Calculated properties

compound; symmetry; method; mean distance between the boron site and the 4 closest atoms [angstrom]
As4B3In2Sb; Cm; r²SCAN; 2.178
BInSb6Y4; Cm; r²SCAN; 2.542
BGaInSb3; Cc; r²SCAN; 2.326